* the aqueous cleavage of the Si-H bond of Si(OSiH3)2(SiH3)-H (a cluster model of silicon's native oxide) by HF2⁻, 3 further explicit waters, etchant at 1 mol/L, associative path: ωB97M-V/SMD//B3LYP-D4 (remark: this method missed its lab check) free energy of the pre-reaction complex with respect to the isolated reactants at 25 °C 32.8 kJ mol⁻¹, Gibbs energy of activation for TS1 measured from the separated reactants (Si-O formation and H transfer, 25 °C) 81.2 kJ mol⁻¹, ΔG of the first intermediate (adduct) vs. separated reactants at 25 °C 71.4 kJ mol⁻¹, Gibbs energy of the second transition state relative to the separated reactants (Si-F forms, Si-O breaks and H transfer, 25 °C) 94.7 kJ/mol, second-intermediate free energy referenced to the free reactants (adduct, 25 °C) 31.1 kJ mol⁻¹, Gibbs energy of the third transition state relative to the separated reactants (Si-H breaks and H transfer, 25 °C) 58.4 kJ/mol
* gas-phase dissociative ionization e⁻ + HfF3(NMe2) → HfF2(NMe2)⁺ + F + 2 e⁻: CCSD(T)//ωB97X-D3(BJ) (remark: not checked against measurements) thermodynamic energy threshold E_thr at 0 K 13.72 eV
* Si(100)-(2×1):Cl with Cl–Si–Si–Cl dimers, surface Si atom (bonded to Cl and 2 Si, and to C of the adsorbate; 1.8 Å below the adsorbate-free surface's top heavy atom) beside reacted MeCHO (inserted into a surface Si-Si bond), coverage 0.85 per nm²: HSE06 ΔSCF on r2SCAN+rVV10 geometries (remark: other products may be lower) Si 2p3/2 XPS binding energy referred to the vacuum level of the surface before adsorption and calibrated to a single measured peak 105.91 eV, Si 2p3/2 core-level shift with respect to the substrate line 0.84 eV
* amorphous Ga-Zn mixed oxide with a molar Ga-to-Zn ratio of 5:1, O atom (bonded to 3 Ga; 3.53 Å from the defect) at interstitial H (charge -1; as a hydroxyl; nearest metals Zn at 2.4 Å, Ga at 2.4 Å, Ga at 2.9 Å, Ga at 3.1 Å and Ga at 3.6 Å): r²SCAN (remark: not checked against measurements; a learned potential made the glass; metals trap two of the electrons, and in HSE06 such forms are almost never as stable as charge +1; includes a lasting rearrangement of the glass; without the cell's charged background, about 0.2 eV higher per unit of positive charge; with the core hole its sign may differ) initial-state chemical shift of the O 1s binding energy from its mean in the defect-free film -0.01 eV, initial-state O 1s core-level shift (CLS) from the same atom's binding energy in the pristine structure 0.26 eV
* 1,2,4-triazole adsorbed on bare Ru(0001), coverage 0.99 per nm², intact: r2SCAN+rVV10 slab deformation energy 0.19 eV, molecular deformation energy on adsorption 1.33 eV, adsorbate-surface interaction energy relative to the deformed fragments -3.13 eV, nonlocal dispersion component of E_ads -0.57 eV
* gas-phase dissociation InMeBr2⁻ → InMeBr⁻ + Br: ωB97M-V//ωB97X-D3(BJ) (remark: not checked against measurements) fragmentation energy at 0 K 2.88 eV
* amorphous Ga2O3 (a-Ga2O3), Ga atom (bonded to 5 O; to 4 O without the defect; 2.53 Å from the defect) at interstitial H (charge -1; as a hydroxyl; nearest metals Ga at 2.4 Å, Ga at 2.5 Å, Ga at 2.5 Å, Ga at 2.6 Å and Ga at 2.7 Å): r²SCAN (remark: such values missed their lab check; a learned potential made the glass; metals trap two of the electrons, and in HSE06 such forms are almost never as stable as charge +1; includes a lasting rearrangement of the glass) ⁷¹Ga NMR quadrupolar coupling parameter C_Q 13.1 MHz, asymmetry parameter η of the electric field gradient tensor 0.37
* non-crystalline In–Ga–Zn oxide with [In]:[Ga]:[Zn] = 1:1:2, O atom (bonded to 1 In, 1 Ga and 1 Zn; 3.88 Å from the defect) at interstitial H (charge -1; as H on metal; nearest metals Zn at 1.7 Å, In at 1.9 Å, Zn at 3.2 Å, Ga at 3.3 Å and Ga at 3.3 Å): r²SCAN (remark: such values missed their lab check; a learned potential made the glass; usually not the lowest form at this charge) C_Q(¹⁷O) 5.40 MHz, asymmetry parameter η of the electric field gradient tensor 0.34